Simulation summary

gas-phase ion-pair formation e⁻ + MoO2Cl(OiPr) → MoOCl(OiPr)⁺ + O⁻ + e⁻ | PBE0-D3(BJ)//ωB97X-D3(BJ) (remark: not checked against measurements) | 0 K thermochemical threshold energy 12.73 eV